DFT results

We ran r2SCAN meta-GGA on Mo dopant at an Hf lattice site, cation-plane coherent TB on (111), in hafnium(III) nitride (HfN) (Fm-3m) and found that its Q_Bader(Mo), site nearest the fault plane is 0.95 e, its dNN(Mo), site closest to fault plane is 2.30 Å, its molybdenum Bader net charge away from the fault (bulk-like site) is 1.00 e, its Mo nearest-neighbour distance far from the fault plane is 2.31 Å and its relaxation volume far from the fault is -2.2 Å³. When a Mo atom (bonded to 4 N, and to 2 Mo of the surface) of intact adsorbed Mo(NtBu)2(NMe2)2 on bare Mo(110) surface (coverage 0.65 × 10¹⁴ cm⁻²) is calculated with r²SCAN on r²SCAN+rVV10 geometries (remark: at best metastable, as a reacted form is lower), the ground-state Bader charge of Mo is 1.23 e, the final-state Bader charge of Mo, including the core-hole charge is 0.83 e and the number of electrons gained by the adsorbate on core-hole formation from Bader analysis, which overestimates the charge transfer is 1.16. We ran r2SCAN meta-GGA on Mo diffusion by exchange with a vacancy in iridium monosilicide (IrSi) (Pnma) (Ir-substitutional, in a pair with V_Ir, axes chosen so that c > a > b) and found that its q_Bader(Mo) at the transition state is 0.41 e, its magnetic moment of Mo at the transition state is 0 μ_B, its relaxation volume ΔV_rel at the transition state is 0.3 Å³, its shortest Mo-Si interatomic distance at the saddle point is 2.33 Å and its shortest Mo-Ir interatomic distance at the saddle point is 2.85 Å. We ran r2SCAN meta-GGA on an Mo atom inserted into amorphous Y2O3 (q = +5, average of the lowest-energy sites of the cells) (remark: a learned potential made the glass) and found that its q_Bader(Mo) is 2.51 e and its total magnetisation is 1 μ_B. When a Mo atom (bonded to 1 H at 1.85 Å and 10 Mo at 2.62 to 3.16 Å; bonded to the added H; 2.0 Å into the electrode from the electrode's outer plane) at interstitial H (3.3 Å into the electrode from the electrode's outer plane) in a stack of Mo(110)/a-Al2O3/Mo(110) stack with 6.2 extra O atoms per nm² is calculated with r2SCAN meta-GGA (remark: one small model of the interface; the stack has a lower, rebuilt form), the ground-state Bader charge of Mo is 0.12 e.